Calculated properties

methylated amorphous SiO2 (a model of SiOCH), with 2.8 Si-CH3 and 1.4 OH per nm², reaction O-H* + HfCp(OMe)3 → O-Hf(C5H5)(OMe)2* + MeOH (HfCp(OMe)3 = (cyclopentadienyl)trimethoxohafnium), 1.45 nm² cell, gas at 10 Pa | transition-state theory on HSE06-D3(BJ)//r2SCAN+rVV10 (remark: r2SCAN+rVV10 missed its lab check on sticking probabilities; one patch of a glass that a learned potential made; the slab may have a lower form) | Arrhenius activation energy of the reaction from the adsorbed state at 250 °C: 0.17 eV | base-10 logarithm of the unimolecular rate constant from the adsorbed state in s⁻¹ at 250 °C: 11.5 | log10 of the backward rate constant (s⁻¹) at 250 °C: 8.7 | decadic logarithm of the reaction probability per incident molecule at 250 °C: -0.7
amorphous InGaZnO4, O atom (bonded to 3 In and 1 Zn; 3.44 Å from the defect) at an O vacancy holding one H (charge -1; as H on metal; the missing O was bonded to 1 In, 2 Ga and 1 Zn; nearest metals Ga at 1.8 Å, Ga at 2.1 Å, In at 2.3 Å, Zn at 2.4 Å and In at 3.7 Å) | LAK on r2SCAN geometries (remark: such values missed their lab check; a learned potential made the glass; metals trap two of the electrons, and in HSE06 such forms are almost never as stable as charge +1) | ¹⁷O quadrupolar coupling constant C_Q: 2.64 MHz
amorphous HfO2 with 6.7 F per nm², ligand transfer F* + AlCl2(CH3) → Cl* + AlFCl(CH3), which hands Cl to a top Hf atom (originally bonded to 5 F and 1 O), 1.19 nm² cell | r2SCAN+rVV10 (remark: one patch of a glass that a learned potential made; the surface is metastable, as it has a lower form) | ΔZPE of activation from the adsorbed state: 0.00 eV | ΔZPE of the transition state relative to the separated reactants: 0.05 eV | ZPE correction to the adsorption energy before reaction: 0.05 eV | zero-point vibrational energy correction to the overall reaction energy, separated reactants to separated products: 0.00 eV
CHCCHCCCHCHO adsorbed on Ru(10-11) | optB88-vdW//rev-vdW-DF2 (remark: the same calculation in rev-vdW-DF2 missed its lab check) | ΔE_ads (negative for stable adsorption): -7.22 eV | reaction energy to form it from the gases CH₄, H₂O and H₂: 6.29 eV
gas-phase dissociative ionization e⁻ + MoO2Cl2(NMe3) → MoOCl2(NMe3)⁺ + O + 2 e⁻ | r2SCAN-D4//ωB97X-D3(BJ) (remark: not checked against measurements) | thermochemical threshold at 0 K: 12.76 eV
second intermediate in the aqueous cleavage of the Hf-N bond of Hf(NH2)3-NHHf(NH2)3 (a cluster model of a nitrogen-rich nitride of Hf) by HF2⁻, 3 further explicit waters, etchant at 1 mol/L, a path on which the metal first binds the new group; at this point: with the bond whole and a new group other than water on the metal | ωB97M-V/SMD//B3LYP-D4 | Wiberg bond index (WBI) for the Hf-N bond to the departing group: 0.47 | IAO atomic charge at the Hf centre: 1.67 e | partial charge on the leaving nitrogen from intrinsic atomic orbital analysis: -0.94 e
tBuCOOH adsorbed on Mo(110), with half a layer of O in threefold hollows (2×1), undissociated, 0.89 molecules/nm² | r2SCAN+rVV10 (remark: not checked against measurements) | binding energy to the surface (negative if bound): -1.63 eV
diamond cubic Si in Fd-3m, C on Si's site next to N on Si's site, charge 0, spin 1/2, about C3v symmetry | DD-PBE0 on HSE06 geometries (remark: sensitive to the k-mesh) | sum of C atomic spin populations: 0.41 electrons | sum of N atomic spin populations: 0.01 electrons | sum of Si atomic spin populations: 0.59 electrons